Relaxed structures from a DFT study of the aqueous cleavage of the Si-O bond of Si(OH)3-OPO(OH)2 (a cluster model of phosphosilicate glass) by H2F3⁻; 3 further explicit waters

They can include metastable forms and fragments. Learned potentials proposed many of the starting structures.

The reactants' complex (3 F, 13 H, 10 O, 1 P and 1 Si atoms, charge -1, singlet), relaxed in B3LYP-D4 in a continuum of water:
28
pbc="F F F"
O -2.299 -1.847 0.38
P -1.403 -0.999 -0.562
O -1.618 0.477 -0.502
O -1.689 -1.605 -1.974
O 0.08 -1.376 -0.182
Si 1.634 -0.795 -0.309
O 2.599 -2.056 -0.68
O 2.027 -0.092 1.088
O 1.732 0.186 -1.601
F 0.786 3.545 0.607
F 1.73 2.752 -1.318
F 0.203 0.251 2.845
O -1.698 -1.546 2.827
O -0.019 -0.583 -3.671
O -0.913 1.93 1.489
H -1.22 1.38 0.686
H -1.095 -1.211 -2.707
H 2.684 -2.787 -0.05
H 1.331 0.026 1.804
H 1.718 1.176 -1.481
H 1.277 3.14 -0.386
H -0.966 -0.87 2.872
H -2.096 -1.722 1.393
H -2.425 -1.179 3.353
H 0.665 -0.227 -3.058
H -0.377 0.192 -4.132
H -0.22 2.595 1.148
H -0.428 1.245 2.12

The products' complex (3 F, 13 H, 10 O, 1 P and 1 Si atoms, charge -1, singlet), relaxed in B3LYP-D4 in a continuum of water:
28
pbc="F F F"
O -0.696 1.097 0.298
P 0.477 1.106 -0.657
O 1.312 2.438 -0.564
O 1.531 -0.007 -0.239
O 0.076 0.939 -2.114
Si -2.56 -1.392 -1.427
O -1.628 -2.675 -0.995
O -1.993 -0.615 -2.727
O -2.775 -0.476 -0.116
F -4.002 -1.959 -1.851
F 1.743 0.809 3.414
F 1.64 0.765 -3.977
O 0.459 -2.217 0.787
O 2.271 2.937 1.81
O -0.226 -0.226 2.563
H 1.672 2.647 0.362
H 1.144 -0.861 0.116
H -1.317 -3.283 -1.685
H -1.21 -0.014 -2.573
H -2.031 0.16 0.093
H 1.031 -2.993 0.889
H 1.018 0.841 -3.198
H -0.279 -2.491 0.195
H 0.013 -1.081 2.134
H 1.84 3.704 2.22
H 2.082 2.182 2.413
H 0.877 0.326 3.048
H -0.467 0.342 1.779

An intermediate (3 F, 13 H, 10 O, 1 P and 1 Si atoms, charge -1, singlet), relaxed in B3LYP-D4 in a continuum of water:
28
pbc="F F F"
O 2.301 0.435 0.892
P 1.244 1.127 -0.025
O 1.498 2.643 0.259
O 1.36 0.749 -1.467
O -0.165 0.793 0.557
Si -1.725 0.311 0.135
O -2.658 -0.079 1.447
O -1.24 -1.443 0.059
O -2.139 0.168 -1.463
F -2.268 1.959 0.173
F 2.587 -1.995 0.556
F -0.392 -2.608 -1.965
O 1.838 -1.786 -1.838
O 0.35 -2.403 1.86
O -0.616 4.103 0.084
H 0.683 3.258 0.19
H 0.83 -2.204 -1.918
H -3.106 0.679 1.851
H -0.662 -1.821 0.804
H -2.489 0.979 -1.859
H 2.442 -0.582 0.755
H -0.929 -1.878 -0.815
H 2.178 -1.989 -0.899
H 1.692 -0.786 -1.811
H 1.231 -2.341 1.402
H 0.204 -3.347 2.024
H -1.306 3.405 0.139
H -0.744 4.654 0.872

An intermediate (3 F, 13 H, 10 O, 1 P and 1 Si atoms, charge -1, singlet), relaxed in B3LYP-D4 in a continuum of water:
28
pbc="F F F"
O 2.673 -0.088 0.862
P 1.532 0.601 0.157
O 1.699 2.148 0.388
O 1.434 0.321 -1.339
O 0.183 0.183 0.846
Si -1.43 -0.135 0.504
O -2.268 -0.818 1.752
O -0.992 -1.897 0.02
O -1.958 0.017 -1.056
F -1.902 1.458 0.918
F 2.4 -1.76 2.538
F 0.625 -1.785 -2.105
O -0.055 2.146 -2.83
O 0.228 -3.239 1.867
O -0.403 3.439 -0.438
H 0.91 2.712 0.074
H 1.016 -0.867 -1.794
H -2.688 -0.181 2.349
H -0.513 -2.444 0.733
H -2.266 0.904 -1.294
H 2.507 -1.026 1.813
H -0.458 -1.972 -0.809
H -0.84 1.68 -3.156
H 0.473 1.454 -2.367
H 1.036 -2.741 2.128
H 0.547 -4.098 1.55
H -0.411 3.063 -1.353
H -1.08 2.927 0.044

An intermediate (3 F, 13 H, 10 O, 1 P and 1 Si atoms, charge -1, singlet), relaxed in B3LYP-D4 in a continuum of water:
28
pbc="F F F"
O 0.178 1.022 1.703
P 0.655 1.242 0.28
O 0.214 2.672 -0.181
O 2.207 1.216 0.153
O 0.089 0.179 -0.668
Si -1.432 -0.757 -0.942
O -0.44 -2.113 -1.132
O -1.73 0.252 -2.254
O -2.06 -0.416 0.56
F -2.819 -1.691 -1.315
F 3.294 -0.952 -0.011
F -0.537 2.706 3.328
O 1.525 -2.496 0.529
O -0.652 2.692 -2.593
O 0.628 -1.477 2.729
H -0.077 2.74 -1.164
H 2.678 0.278 0.093
H -0.927 -2.927 -1.33
H -2.542 0.039 -2.737
H -1.476 0.074 1.166
H 2.322 -1.837 0.27
H -0.241 2.042 2.653
H 0.782 -2.366 -0.149
H 1.155 -2.155 1.419
H -1.056 1.783 -2.571
H 0.057 2.646 -3.253
H -0.232 -1.845 2.986
H 0.439 -0.553 2.432
